At the DFT-PBEsol level, Sc3Al3SiN5 [Cm] (middle pair) (remark: doubtful: the cells may differ in a second way, such as a distortion that only some of them made, so their differences needn't come from the stated change) shows a pair association energy (negative favors association) of -3.309 eV.
At the DFT (LDA) level, tetragonal Hf3Sr3HO8 [I4/mcm] (middle pair) (remark: doubtful: it includes the strain energy of another functional's geometry) shows a pair association energy (negative favors association) of -0.536 eV.
At the DFT-r2SCAN level, Al7GeC4O4 [C2/m] (far pair) (remark: doubtful) shows a pair association energy (negative favors association) of -1.188 eV.
At the PET-OMat-S (machine-learned potential) level, W4Ir4MnCo7 [Pm] (middle pair) shows a pair association energy (negative favors association) of -0.006 eV.
According to MS0, monoclinic magnesium tin telluride (Mg25Sn2Te27) [Cm] (close pair) (remark: doubtful: it includes the strain energy of another functional's geometry) has a pair association energy (negative favors association) of -0.021 eV.
At the vdW-DF2 level, Pd8Al7Ga [Fd-3m] (far pair) (remark: doubtful: it includes the strain energy of another functional's geometry) shows a pair association energy (negative favors association) of 0.019 eV.
According to DFT-r2SCAN, monoclinic Cu5Si10Ge2P13 [Cm] (far pair) has a pair association energy (negative favors association) of -0.327 eV.
According to optB88-vdW, triclinic Ru2Zn11In intermetallic [P1] (close pair) (remark: doubtful: it includes the strain energy of another functional's geometry) has a pair association energy (negative favors association) of 0.015 eV.
At the r2SCAN+SOC level, rhombohedral zinc tungsten nitride (ZnW8N9) [R3m] (close pair) (remark: doubtful: it includes the strain energy of another functional's geometry) shows a pair association energy (negative favors association) of 0.498 eV.
According to HSE12, monoclinic FeZn5Mg2Se4Te4 [Cm] (close pair) (remark: doubtful: it includes the strain energy of another functional's geometry) has a pair association energy (negative favors association) of -0.132 eV.
According to DFT-r2SCAN, monoclinic Ba7ZrCa4Au4 intermetallic [Cm] (middle pair) (remark: doubtful: the reference from which the result counts may be unsound) has a pair association energy (negative favors association) of 0.019 eV.
At the HISS level, monoclinic Y2Sc2CdIn11 intermetallic [Cm] (far pair) (remark: doubtful: it includes the strain energy of another functional's geometry) shows a pair association energy (negative favors association) of -0.117 eV.